Computed values

Task: estimate the HSE06 result for a Nb_Hf-v_O pair in monoclinic HfO2 (P21/c, #14) (charge +2, spin 1/2, on the O site with 3 Hf at a mean 2.08 Å, about C1 symmetry, nucleus: Hf with 6 O at 2.02 to 2.21 Å, 3.47 Å from the atom with the most spin) (remark: hardly checked against measurements for such a metal; the isotropic part lacks core polarization).
Answer: isotropic hyperfine coupling constant of ¹⁷⁷Hf 11.9 MHz and axial part (A∥ − A_iso)/2 of the ¹⁷⁷Hf hyperfine tensor 5.24 MHz